Calculated properties

According to GGA-PBEsol, the (11-20) surface of YPd2Si in P63/mmc (10.6 Å film) has a N(E) within ~0.2 eV of E_F of 0.577 states/eV per atom.

According to r²SCAN, the (112̄0) facet of MoAlN₂ in #156 (4.5 Å slab) has a N(E) within ~0.2 eV of E_F of 0.260 states/eV per atom.

According to GGA-PBEsol, the (110) facet of Ta₃In in #123 (4.8 Å slab) (remark: doubtful) has a N(E) within ~0.2 eV of E_F of 1.195 states/eV per atom.

At the GGA-PBEsol level, a (111)-oriented slab of TaRh₃ (roughly 11 Å in thickness, outermost Rh sites occupied by Pd) shows a N(E) within ~0.2 eV of E_F of 0.768 states/eV per atom.

According to r²SCAN+SOC, the (101) surface of Nb5Ir4Pd in P4/mmm (8.4 Å film) has a N(E) within ~0.2 eV of E_F of 0.796 states/eV per atom.

At the r²SCAN level, the (110) facet of Sc₅Co₄Sn in #123 (4.3 Å slab) shows a N(E) within ~0.2 eV of E_F of 0.696 states/eV per atom and a spin polarisation near the Fermi level of -19.69 %.

According to r²SCAN, a (110)-oriented slab of RuNi₂Cu₂Al₅ (≈8-Å-thick layer with the outermost Al substituted by In, indices in the ordered crystal's lattice basis) has a N(E) within ~0.2 eV of E_F of 0.471 states/eV per atom.

At the HISS level, the (110) facet of Zr₂RuZn in #123 (11.5 Å slab) shows a N(E) within ~0.2 eV of E_F of 0.392 states/eV per atom.

At the GGA-PBEsol level, a (110)-oriented slab of WCu₄Al₃ (roughly 8 Å in thickness, outermost Al sites occupied by Ir) shows a N(E) within ~0.2 eV of E_F of 0.564 states/eV per atom.

At the HSE12s level, Fe₅AlSi₄ in #123 shows a N(E) within ~0.2 eV of E_F of 0.129 states/eV per atom.

At the HSE06 level, the (11-20) surface of Ti3TaAl2C2 in P3m1 (7.6 Å film) shows a N(E) within ~0.2 eV of E_F of 0.380 states/eV per atom.

At the vdW-DF-cx level, the (001) surface of Ti5VIr6 in Immm (12.1 Å film) shows a N(E) within ~0.2 eV of E_F of 0.966 states/eV per atom, a spin polarisation near the Fermi level of -9.89 % and a maximum site-projected spin moment of 0.917 μB.

At the HSE12s+SOC level, the (100) facet of BaRh₂GeP in #107 (8.0 Å slab) shows a N(E) within ~0.2 eV of E_F of 0.348 states/eV per atom.

According to N12, the (110) facet of YPdNiIn in #216 (9.3 Å slab) has a N(E) within ~0.2 eV of E_F of 0.631 states/eV per atom.

At the LDA level, a (110) film of MgAg2Cu (about 11 Å thick, with Li for the outermost Ag) (remark: doubtful) shows a N(E) within ~0.2 eV of E_F of 0.432 states/eV per atom.

At the r²SCAN level, the (101̄0) facet of VIrGa in #189 (6.2 Å slab) (remark: doubtful: the cells may be in different spin or electronic states, so their differences needn't come from the stated change) shows a N(E) within ~0.2 eV of E_F of 0.616 states/eV per atom.

According to HSE12, MgScIr₂Ga₂ in #164 has a N(E) within ~0.2 eV of E_F of 0.167 states/eV per atom.

At the r²SCAN+rVV10 level, Co₂Sn₃ in #194 shows a N(E) within ~0.2 eV of E_F of 0.662 states/eV per atom.

According to GGA-PBEsol, HfN in #194 has a N(E) within ~0.2 eV of E_F of 0.142 states/eV per atom.

According to r²SCAN, the (112̄0) facet of SrY₂S₃ in #164 (4.0 Å slab) has a N(E) within ~0.2 eV of E_F of 0.523 states/eV per atom.

At the vdW-DF3-opt1 level, the (110) surface of Hf2Ru in P4/mmm (9.1 Å film) shows a N(E) within ~0.2 eV of E_F of 0.746 states/eV per atom.

According to HSE06, the (100) surface of HfCoAs in Pnma (9.6 Å film) has a N(E) within ~0.2 eV of E_F of 0.298 states/eV per atom.

At the optB88-vdW level, Y₆GaSn₂ in #189 shows a N(E) within ~0.2 eV of E_F of 1.669 states/eV per atom.

At the r²SCAN+D3(BJ) level, a sheet of NbSiSe in P4/nmm (1 layer) shows a N(E) within ~0.2 eV of E_F of 0.365 states/eV per atom.